- GaCo$_{2}$LaN (space group No. 63): DFT-r2SCAN Co quadrupolar coupling constant C$_{Q}$ (absolute value) 36.7 MHz, Co NQR frequency ν$_{NQR}$ (highest line) 7.83 MHz, principal component of the electric field gradient at the gallium site 5.74 ×10²¹ V/m², quadrupole asymmetry parameter for gallium 0.19, Ga quadrupolar coupling constant C$_{Q}$ (absolute value) 23.7 MHz, Ga NQR frequency ν$_{NQR}$ (highest line) 11.9 MHz
- Sc3Mg3PdPt2 (space group P-62m): DFT-r2SCAN Mg quadrupolar coupling constant C$_{Q}$ (absolute value) 2.04 MHz, Mg NQR frequency ν$_{NQR}$ (highest line) 0.606 MHz, principal component of the electric field gradient at the palladium site 4.57 ×10²¹ V/m², quadrupole asymmetry parameter for palladium 0.00, Pd quadrupolar coupling constant C$_{Q}$ (absolute value) 73.0 MHz, Pd NQR frequency ν$_{NQR}$ (highest line) 21.9 MHz
- Zn$_{2}$Sr$_{3}$O$_{4}$Cl$_{2}$ (space group No. 139): DFT-r2SCAN O quadrupolar coupling constant C$_{Q}$ (absolute value) 4.23 MHz, O NQR frequency ν$_{NQR}$ (highest line) 1.19 MHz, principal component of the electric field gradient at the chlorine site 1.85 ×10²¹ V/m², quadrupole asymmetry parameter for chlorine 0.00, Cl quadrupolar coupling constant C$_{Q}$ (absolute value) 3.65 MHz, Cl NQR frequency ν$_{NQR}$ (highest line) 1.82 MHz
- MoTaMgO$_{6}$ (space group No. 102): r²SCAN+U Ta quadrupolar coupling constant C$_{Q}$ (absolute value) 1700 MHz, Ta NQR frequency ν$_{NQR}$ (highest line) 344 MHz, principal component of the electric field gradient at the molybdenum site 4.60 ×10²¹ V/m², quadrupole asymmetry parameter for molybdenum 0.45, Mo quadrupolar coupling constant C$_{Q}$ (absolute value) 2.45 MHz, Mo NQR frequency ν$_{NQR}$ (highest line) 0.709 MHz
- RbBaVSe4 (space group P21/m): r²SCAN+rVV10 Ba quadrupolar coupling constant C$_{Q}$ (absolute value) 33.6 MHz, Ba NQR frequency ν$_{NQR}$ (highest line) 19.4 MHz, principal component of the electric field gradient at the vanadium site -1.62 ×10²¹ V/m², quadrupole asymmetry parameter for vanadium 0.28, V quadrupolar coupling constant C$_{Q}$ (absolute value) 2.04 MHz, V NQR frequency ν$_{NQR}$ (highest line) 0.434 MHz
- Cu$_{2}$Sm$_{2}$Ba$_{4}$O$_{9}$ (space group No. 118): r²SCAN+U Cu quadrupolar coupling constant C$_{Q}$ (absolute value) 34.3 MHz, Cu NQR frequency ν$_{NQR}$ (highest line) 17.2 MHz
- Au$_{9}$Ca$_{2}$Ba (space group No. 166): DFT-r2SCAN Ca quadrupolar coupling constant C$_{Q}$ (absolute value) 0.141 MHz, Ca NQR frequency ν$_{NQR}$ (highest line) 0.030 MHz
- GaZnZr$_{2}$ (space group No. 11): DFT-r2SCAN Ga quadrupolar coupling constant C$_{Q}$ (absolute value) 17.5 MHz, Ga NQR frequency ν$_{NQR}$ (highest line) 8.94 MHz